Task: estimate the r²SCAN+rVV10 result for a W vacancy near the interface of amorphous HfO2 on monolayer WS2 (3.1 Å into the monolayer WS2 from interface 2, at a site bonded to 6 S) (remark: one site in one model; the carrier is trapped on other atoms nearby; not converged with the cell's size; the same calculation in HSE06 missed its lab check).
Answer: U_eff = E(q+1) + E(q−1) − 2E(q) at q = +1 -0.36 eV, U_eff = E(q+1) + E(q−1) − 2E(q) at q = 0 0.39 eV and U_eff = E(q+1) + E(q−1) − 2E(q) at q = -3 0.47 eV

Task: estimate the optB88-vdW//rev-vdW-DF2 result for the reaction Al(CH3)3* → Al(CH3)2* + CH3* on Al/Ni-terminated NiAl(110) precovered with 3.0 Me-amd per nm² (1.64 nm² cell, Me-amd: N,N'-dimethylacetamidinate) (remark: the same calculation in rev-vdW-DF2 missed its lab check on clean surfaces' barriers; the saddle has no imaginary mode on a rigid slab).
Answer: activation energy from the adsorbed reactant 1.33 eV, reverse activation barrier from the separately adsorbed products 1.21 eV and E_TS relative to the gas-phase reactant 0.72 eV